First-principles data

* an O vacancy near the interface of orthorhombic Hf0.5Zr0.5O2(100) on amorphous SiO2, 4.5 Å into the orthorhombic Hf0.5Zr0.5O2 from interface 1, at a site bonded to 2 Hf + 1 Zr: HSE06 (remark: one site in one model; this method missed its lab check; includes rebonding) vertical level above valence band of orthorhombic Hf0.5Zr0.5O2 (charge +2 to +1) 5.22 eV, relaxation energy after the vertical transition (charge +2 to +1) 1.23 eV, vertical level above valence band of orthorhombic Hf0.5Zr0.5O2 (charge +1 to +2) 2.59 eV, relaxation energy after the vertical transition (charge +1 to +2) 1.40 eV, mass-weighted displacement ΔQ between the charge states (+2/+1) 9.7 amu^½ Å